Calculated properties

| compound | case | method | remark | ΔBE(Hf 4f7/2) vs. the substrate peak [eV] |
|---|---|---|---|---|
| bare (-111) surface of monoclinic HfO2 | Hf atom (bonded to 3 N and 5 C, and to 2 O of the surface) of intact adsorbed HfCp(NMe2)3, θ = 0.76 nm⁻² | HSE06 ΔSCF on r2SCAN+rVV10 geometries | its lab check passed, but had no case like this; less sure for a transition metal in a compound | -0.42 |